DFT results

Crystal, System, Functional, Remark, Result
low-density amorphous InGaZnO4 (4.75 g/cm³), "O atom (neighbours Zn at 1.82 Å (which has 3 O), In at 2.10 Å (5 O), In at 2.23 Å (5 O); 3.91 Å from the defect) at an O vacancy (charge 0; the missing O was bonded to 3 In and 1 Ga; nearest metals In at 2.0 Å, Ga at 2.0 Å, In at 2.2 Å, In at 2.5 Å and Zn at 3.5 Å)", HSE06 on r2SCAN geometries, such values missed their lab check; a learned potential made the glass, ¹⁷O quadrupole coupling C_Q (eQV_zz/h) 4.21 MHz; ηQ 0.65
amorphous oxide with a metal composition of In:Ga:Zn = 3:1:2, "O atom (bonded to 2 In and 1 Zn; 3.76 Å from the defect) at interstitial H (charge +1; as a hydroxyl; nearest metals Zn at 2.5 Å, In at 2.5 Å, Zn at 2.7 Å, In at 2.8 Å and Ga at 3.5 Å)", r2SCAN, such values missed their lab check; a learned potential made the glass; includes a lasting rearrangement of the glass, ¹⁷O quadrupole coupling C_Q (eQV_zz/h) 5.44 MHz; ηQ 0.77
a-In-Ga-O (cation ratio In:Ga = 1:1), "O atom (bonded to 2 In and 1 Ga; 3.26 Å from the defect) at an O vacancy holding one H (charge +1; as H on metal; the missing O was bonded to 2 In and 1 Ga; nearest metals Ga at 1.7 Å, In at 2.1 Å, In at 2.8 Å, Ga at 3.1 Å and Ga at 3.2 Å)", r2SCAN, such values missed their lab check; a learned potential made the glass, ¹⁷O quadrupole coupling C_Q (eQV_zz/h) 5.13 MHz; ηQ 0.41
amorphous In-Ga-Zn oxide (In:Ga:Zn = 1:3:2), "O atom (bonded to 4 Zn at 1.91 to 2.01 Å), defect-free, quenched sample 5", r2SCAN with semicore states, such values missed their lab check; a learned potential made the glass, ¹⁷O quadrupole coupling C_Q (eQV_zz/h) 1.86 MHz
amorphous In-Ga oxide (In:Ga = 1:2), "O atom (bonded to 3 Ga at 1.83 to 1.99 Å), defect-free, quenched sample 2", HSE06 on r2SCAN geometries, such values missed their lab check; a learned potential made the glass, ¹⁷O quadrupole coupling C_Q (eQV_zz/h) 5.50 MHz